orthorhombic PdNiSi2(100) surface [No. 31], 6.8 Å film | GGA-PBEsol | mean nearest-neighbor separation 2.284 Å | film thickness t from the outermost nuclear positions 4.990 Å | minimum nearest-neighbour distance 2.212 Å
orthorhombic TiPtSiGe(100) surface [No. 31], 7.3 Å film | GGA-PBE | mean nearest-neighbor separation 2.482 Å | film thickness t from the outermost nuclear positions 5.509 Å | minimum nearest-neighbour distance 2.352 Å
trigonal MgZnSe2(11-20) surface [No. 156], 8.3 Å film | GGA-PBE | mean nearest-neighbor separation 2.470 Å | film thickness t from the outermost nuclear positions 6.774 Å | minimum nearest-neighbour distance 2.404 Å
SnHfO3 [R-3], sheet, 1 layer | r²SCAN+rVV10 | mean nearest-neighbor separation 2.088 Å | thickness between the outermost atoms 4.417 Å | length of lattice vector a 5.357 Å
monoclinic Ag2Ni3Sn2(001) surface [No. 12], 5.0 Å film | GGA-PBEsol | mean nearest-neighbor separation 2.495 Å | film thickness t from the outermost nuclear positions 3.162 Å | minimum nearest-neighbour distance 2.441 Å
B1 ScSb(001) surface, 8.8 Å film | GGA-PBE | mean nearest-neighbor separation 2.887 Å | film thickness t from the outermost nuclear positions 6.102 Å | minimum nearest-neighbour distance 2.830 Å
monoclinic Nb2AsP(010) surface [No. 8], 5.1 Å film | GGA-PBE | mean nearest-neighbor separation 2.487 Å | film thickness t from the outermost nuclear positions 3.795 Å | minimum nearest-neighbour distance 2.396 Å
AgInTe2 [R-3m], (11-20) surface, 4.2 Å film | GGA-PBEsol | mean nearest-neighbor separation 2.616 Å | film thickness t from the outermost nuclear positions 3.659 Å | minimum nearest-neighbour distance 2.561 Å